Computed values

Task: estimate the r2SCAN result for FeV2S4 [#1].
Answer: hole effective mass along [010] 0.85 m₀, hole effective mass at 3° from the normal to the bc plane 6.9 m₀ and effective mass of holes at 3° to the ab-plane normal 14 m₀